{"formula": "Pt3Cu", "sg": "R-3m", "case": "(11-20) surface, 4.1 Å film", "xc": "r²SCAN", "work function [eV]": 5.14}
{"formula": "PdAuSn6Sb2", "sg": "C2, No. 5", "case": "(100)-oriented surface, film thickness 17.4 Å", "xc": "GGA-PBEsol", "remark": "doubtful: the cells may differ in a second way, such as a distortion that only some of them made, so their differences needn't come from the stated change", "work function [eV]": 4.32}
{"formula": "PdAuSnSb", "case": "thin (11-20)-oriented layer, ~8 Å thick, outermost Sn replaced by In", "xc": "HSE06", "work function [eV]": 4.47}
{"formula": "Bi3Te4", "case": "nanosheet", "xc": "r²SCAN", "work function [eV]": 4.36}
{"formula": "Sr2Mg6Sn3", "sg": "P-62m, No. 189", "case": "(10-10)-oriented surface, film thickness 7.5 Å", "xc": "r2SCAN+rVV10", "work function [eV]": 3.51}
{"formula": "Zr2Pt3Si4", "sg": "Cmce", "case": "(110) surface, 10.1 Å film", "xc": "r²SCAN", "work function [eV]": 4.56}
{"formula": "CoSn2", "sg": "I4/mcm", "case": "(100) surface, 12.6 Å film", "xc": "HSE06", "work function [eV]": 4.35}
{"formula": "Sc3Au2Cu", "sg": "P4/mmm, No. 123", "case": "(110)-oriented surface, film thickness 4.7 Å", "xc": "HSE12s", "work function [eV]": 3.76}
{"formula": "MgPd2Cu", "sg": "Fm-3m, No. 225", "case": "(110)-oriented surface, film thickness 4.3 Å", "xc": "LDA", "work function [eV]": 4.40}
{"formula": "Y5PdAl4", "sg": "P4/mmm, No. 123", "case": "(110)-oriented surface, film thickness 5.0 Å", "xc": "HSE06", "work function [eV]": 3.04}
{"formula": "TiTa2Ru4Al", "case": "thin (110)-oriented layer, ~9 Å thick, outermost Al replaced by Ag", "xc": "SOGGA", "work function [eV]": 4.72}
{"formula": "Pt2AuZn7", "sg": "P3m1, No. 156", "case": "(11-20)-oriented surface, film thickness 4.3 Å", "xc": "GGA-PBEsol", "work function [eV]": 4.36}